Computed values

Formula  Space group  Case  Method  Remark  Result
gaseous MoO2(NMe2)⁺  -  singlet, cation of: (dimethylamido)dioxomolybdenum  ωB97X-D3(BJ)  -  Hirshfeld charge q(Mo) 1.22 e; net charge on each O atom from Hirshfeld population analysis -0.25 e; net Hirshfeld charge on the dimethylamide ligand 0.29 e
diamond cubic Si  Fd3̄m  Sb_Si-Nᵢ pair, charge +1, spin 1/2, about Cs symmetry, nucleus: N with 3 Si at 1.73 to 1.77 Å, part of the defect, 1.73 Å from the atom with the most spin  HSE06 hybrid DFT  sensitive to the k-mesh; rough, as it's sensitive to the k-mesh  ¹⁴N principal hyperfine coupling constant (smallest in magnitude) 3.05 MHz; intermediate-magnitude principal value of the ¹⁴N hyperfine tensor 3.24 MHz; ¹⁴N HFC tensor principal value of greatest magnitude 6.30 MHz; core-polarization contribution to the ¹⁴N isotropic hyperfine coupling constant -0.66 MHz
ferroelectric LiNbO₃  -  Siᵢ  r2SCAN with HSE06 band edges  a lower state may be missing; the guest may have taken a host atom's site; a further charge may be stable  highest thermodynamically stable charge state 4 e
gaseous TiClBr3  -  name: tribromochlorotitanium  ωB97M-V//ωB97X-D3(BJ)  not checked against measurements  AIE 10.38 eV
O solute occupying an interstitial site at a Σ75 (3 4̄ 0)/(2 1̄1 10) asymmetric boundary in bcc Mo, θ = 52.2°  -  site 119 of 142, sorted from most to least stable with an ML potential, 0.67 solute atoms nm⁻²  PBEsol + Landauer transport  the same calculation in r2SCAN missed its lab check on pure metals' clean boundaries  increase in resistance-area product over the clean boundary 0.028 fΩ m²; specific resistance 0.934 fΩ m²; average electron reflection coefficient, incident from the (3 4̄ 0) grain 53.5 %; average electron reflection coefficient, incident from the (2 1̄1 10) grain 52.8 %; Landauer conductance per unit area 0.5693 ×10¹⁵ S/m²
Cu₂O(100) with a bridging OH density of 5.6 nm⁻², as a model of the native oxide on Cu  -  reaction [C2H3O2]* + Ru(EtCp)2 → EtCp* + [C2H3O2]Ru(EtCp)* (Ru(EtCp)2 = bis(ethylcyclopentadienyl)ruthenium) at a full inhibitor layer of acetic acid (bound by AcOH + OH* → C2H3O2* + H2O; 5.6 per nm²), less one molecule per cell,, 1.43 nm² periodic slab, gas held at 10 Pa  transition-state theory on HSE06-D3(BJ)//r2SCAN+rVV10  not checked against measurements; from a constrained structure, not a true saddle; the constraint may raise the top; with estimated vibrations  log10 k_fwd (k_fwd in s⁻¹, adsorbed reactant) at 250 °C -23.9
anatase TiO2  I41/amd  Cu on Ti's site, charge +2, spin 5/2, about Cs symmetry, nucleus: O with 2 Ti at 1.92 to 1.95 Å and 1 Cu at 1.98 Å, 1.98 Å from the atom with the most spin, mean of 2 alike  r2SCAN on HSE06 geometries  a lower, rearranged state exists  ¹⁷O nuclear quadrupole coupling e²Qq/h -4.24 MHz; site spin magnetisation (Voronoi-cell integration) 0.178 electrons
an isolated pair of neutral K and As atoms  -  lowest electronic state found, relative to the separate atoms  scalar-relativistic ωB97M-V  not checked against measurements  interatomic potential energy U(r) at r = 0.5 Å 1187.5 eV; interatomic potential energy U(r) at r = 0.6 Å 652.3 eV; interatomic potential energy U(r) at r = 0.7 Å 393.5 eV; interatomic potential energy U(r) at r = 0.8 Å 254.8 eV; interatomic potential energy U(r) at r = 0.9 Å 169.3 eV; interatomic potential energy U(r) at r = 1 Å 112.8 eV
diamond (C)  -  Be_C-O_C pair, charge -2, Cs symmetry, atom: the defect's O, with 2 C and 1 Be as neighbours  r2SCAN meta-GGA  -  highest single-atom vibrational wavenumber with all other atoms frozen 814 cm-1; single-atom vibrational frequency along the axis of intermediate stiffness with all other atoms frozen 799 cm-1; lowest principal Einstein frequency of the atom with the rest of the lattice held fixed 561 cm-1
isolated neutral Cu–Xe atom pair  -  lowest-lying electronic state obtained  scalar-relativistic r2SCAN  -  energy of the highest occupied orbital at an internuclear distance of 0.3 Å -3.16 eV; energy of the highest occupied orbital at an internuclear distance of 0.35 Å -3.33 eV; energy of the highest occupied orbital at an internuclear distance of 0.4 Å -1.84 eV; energy of the highest occupied orbital at an internuclear distance of 0.45 Å -2.44 eV; energy of the highest occupied orbital at an internuclear distance of 0.5 Å -3.51 eV; energy of the highest occupied orbital at an internuclear distance of 0.6 Å -2.81 eV
isolated neutral Li–Mg atom pair  -  lowest state found, E_int/Vnn, with Vnn the nuclear repulsion energy  scalar-relativistic r2SCAN  not checked against measurements  interatomic screening function at 2 Å separation 0.00471; interatomic screening function at 2.2 Å separation 0.00214; interatomic screening function at 2.4 Å separation 0.000308; interatomic screening function at 2.6 Å separation -0.000893
aqueous cleavage of the Si-C bond of Si(OH)3-CH2Cl (a cluster model of a low-k film, as made or after a plasma) by OH⁻  -  3 added explicit waters, c(etchant) = 1 mol/L, along the associative path  PBE0-D3(BJ)/SMD//B3LYP-D4  this method missed its lab check; the change with temperature is unreliable  base-10 logarithm of the per-bond Eyring rate in s⁻¹ at 80 °C and an etchant concentration of 1 mol L⁻¹ -2.1